Computed values

r2SCAN+U run on Mn2 Na1 O4 (Cmcm) finished: volume = 9.8 Å³ per atom
DFT (PBEsol) run on La5C2Te4 (I4/m) finished: density = 6.60 g/cm³, states at Fermi level = 0.35 per eV per atom
r2SCAN+rVV10 run on Ba1 Se3 Si1 (C2/m) finished: theoretical band gap = 2.41 eV
r2SCAN meta-GGA run on LiCu2Al (Fm-3m) finished: magnetic moment = 0.00 μB per atom
r2SCAN meta-GGA run on B4 Ru5 Ta2 (Pbam) finished: density = 11.97 g/cm³, energy above competing phases = 69 meV/atom, cohesive energy = 7.01 eV/atom, states at Fermi level = 0.48 per eV per atom
r2SCAN meta-GGA run on Co2 H1 Ir1 V1 (P42/mmc) finished: largest atomic moment = 1.26 μB, magnetisation = 0.21 T, size of the spin polarisation at Fermi level = 90 %
PET-MAD, anharmonic (SCPH), static frequency at 300 K, on a structure that the potential relaxed and DFT didn't run on Ca1 Sn1 (Cmcm), temperature: 300 finished: static frequency of the lowest optical mode at Γ at 300 K by SCPH in a learned potential = 50 cm⁻¹
r2SCAN meta-GGA run on Ba1 Cd1 Si1 (P63/mmc) finished: volume = 29.9 Å³ per atom
PBEsol+DMFT at 600 K with J = 0.52 eV and a fixed double counting, paramagnetic run on Mn3 Nb2 Si1 (P63/mmc), j: 0.52, double counting: fixed, kelvin: 600 finished: paramagnet's gap by DMFT = 0.0 eV, mass enhancement by DMFT = 1.6, electronic heat capacity coefficient γ by DMFT, per formula unit = 44.5 mJ/(mol K²), paramagnet's largest lasting local moment along one axis by DMFT = 0.6 μB, largest instantaneous local moment along one axis by DMFT = 1.94 μB
r2SCAN meta-GGA run on Au3 Gd4 Ir1 (Im-3m) finished: largest atomic moment = 7.14 μB, magnetisation = 0.00 T, size of the spin polarisation at Fermi level = 0.0 %, lead of parallel spins over the best other order = -6 meV per magnetic atom
r2SCAN+U run on iron(II) molybdate (FeMoO4) (Cmcm) finished: lesser of the donor's d share of the valence edge and the acceptor's d share of the conduction edge = 52 %
r2SCAN with independent particles and HSE06's gap run on Cs3 Mo2 O8 Tl1 (P-3m1), gap: HSE06, wavelength: 589, thickness: 500 finished: electronic permittivity by independent particles = 3.33
r2SCAN meta-GGA run on double perovskite Sr2ZnTeO6 (I4/m) finished: magnetic moment = 0.00 μB per atom
r2SCAN+U run on Co1 Ni1 O4 Si1 (Imma) finished: formation energy = -2.05 eV per atom
HSE06 hybrid DFT run on Au3 In1 Se4 (Ibam) finished: theoretical band gap = 1.42 eV
G0W0 with spin-orbit coupling run on Au1 Br6 Cs2 Lu1 (Fm-3m) finished: theoretical band gap = 3.26 eV
PBEsol+DMFT at 600 K, paramagnetic run on BaCoTeO6 (P312), double counting: following, kelvin: 600 finished: paramagnet's largest lasting local moment along one axis by DMFT = 1.0 μB, largest instantaneous local moment along one axis by DMFT = 1.55 μB
r2SCAN+rVV10 run on ordered Sn0.5Ge0.5S (P63mc) finished: density = 4.49 g/cm³, energy above competing phases = 82 meV/atom, cohesive energy = 3.75 eV/atom
DFT (PBE) run on B1 Ni1 V1 (Pnma) finished: volume = 9.6 Å³ per atom
r2SCAN meta-GGA run on ordered Na0.2Li0.8F (I4/mmm) finished: magnetic moment = 0.00 μB per atom
r2SCAN+rVV10 run on AgBi2Se3Cl (P21/m) finished: shear modulus = 19 GPa, Young's modulus = 50 GPa
r2SCAN meta-GGA run on Mn4 Ni1 W1 (P4/mmm) finished: density = 9.45 g/cm³, energy above competing phases = 112 meV/atom, cohesive energy = 4.24 eV/atom, states at Fermi level = 0.69 per eV per atom
DFT (PBE) run on Cl1 Hf1 La2 N3 (P4/nmm) finished: volume = 17.9 Å³ per atom
r2SCAN+U run on Cd1 F6 Fr2 Ni1 (R-3m) finished: bulk modulus = 57 GPa
r2SCAN meta-GGA run on F6 Na1 Pa1 (Fm-3m) finished: theoretical band gap = 5.07 eV
r2SCAN meta-GGA run on Cu2 Re3 Ti2 (I4/mmm) finished: formation energy = -0.19 eV per atom
DFT (PBE) run on Cr3Re (Pm-3n) finished: volume = 12.7 Å³ per atom
HSEsol run on RbLaS2 (R-3m) finished: theoretical least direct gap = 3.63 eV, density = 4.01 g/cm³, energy above competing phases = -135 meV/atom
r2SCAN meta-GGA run on Co2 Mn1 Zn2 (P41212) finished: magnetic moment = 1.41 μB per atom
HSE06 hybrid DFT run on SrBiO3 (P21/c) finished: theoretical band gap = 1.39 eV
DFT (PBE) run on Hf2 Ir2 Sn1 (P-3m1) finished: formation energy = -0.73 eV per atom
r2SCAN meta-GGA run on Fe4 La1 Si12 (Im-3) finished: volume = 16.8 Å³ per atom